Formula  Symmetry  System  Theory  Remark  Result
HfSn2S3Se3  R3  -  r2SCAN+D3(BJ)  -  V/N 24.8 A^3/atom
Ti3AuH3  Pm-3n  Ti_Au× defect, supercell size: 28 atoms  vdW-DF  -  density of states within about 0.4 eV of the Fermi energy 0.564 states/eV per atom
HfZrAsP  P-3m1  (11-20) surface, 3.7 Å film  GGA-PBEsol  -  density of states within about 0.2 eV of the Fermi energy 0.492 states/eV per atom
Ti4Nb2CN5 (100) surface  C2/m  thickness t = 13.6 Å  HSE  -  density of states within about 0.2 eV of the Fermi energy 0.328 states/eV per atom
TaAu  -  (101) thin film, parent-cubic {221} orientation, thickness of about 8 Å, with replacement of the outermost gold by copper  WC  -  work function 4.18 eV
InAl2NP2 (100) surface  I-4m2  thickness t = 5.6 Å  HSE  -  mean distance to the closest neighbouring atom 2.151 Å; distance between the top and bottom atomic planes of the slab 4.437 Å; shortest nearest-neighbor distance 1.872 Å
SnMoSe4  Cm  atomically thin sheet, 2 ML  HSE  -  work function 5.65 eV
beta-RbCrCl3 (100) surface  -  thickness t = 6.0 Å  HISS  not the ground state  valence band maximum below the vacuum level 5.85 eV